With DFT-PBEsol, we obtain for a phosphorus-on-tellurium substitution (site 2 of 5) in Pb₅Cd₂Se₂Te₅ (No. 8) (1 in 15) a cell length a of 7.620 Å, a b-axis lattice constant of 4.347 Å, a c lattice constant of 25.13 Å, an average distance from the dopant site to its 6 nearest neighbors of 2.802 Å and a per-atom volume change ΔV/V0 of -1.386 %.